DFT results

Within DFT (r2SCAN), a Ga atom (bonded to 4 O; 2.94 Å from the defect) at an O vacancy (charge +2; the missing O was bonded to 2 In and 1 Zn; nearest metals In at 2.2 Å, Zn at 2.5 Å, Ga at 2.9 Å, In at 3.4 Å and Zn at 3.5 Å) in amorphous InGaZnO4 (cooled at 3 K/ps) (remark: such values missed their lab check; a learned potential made the glass) is found to have a gallium-71 quadrupolar coupling C_Q of -14.5 MHz and an electric-field-gradient (EFG) asymmetry η of 0.85.

Within HSE06 on r²SCAN geometries, a Ga atom (neighbours O at 1.85, 1.86 and 1.88 Å; H at 1.59 Å; nearest metal Ga at 3.03 Å; 1.59 Å from the defect) at an O vacancy holding one H (charge -1; as H on metal; the missing O was bonded to 3 Ga; nearest metals Ga at 1.3 Å, Ga at 1.8 Å, Ga at 2.5 Å, Ga at 3.0 Å and Ga at 3.1 Å) in amorphous Ga2O3 (remark: such values missed their lab check; a learned potential made the glass; metals trap two of the electrons, and in HSE06 such forms are almost never as stable as charge +1) is found to have a gallium-71 quadrupolar coupling C_Q of 22.6 MHz and an electric-field-gradient (EFG) asymmetry η of 0.36.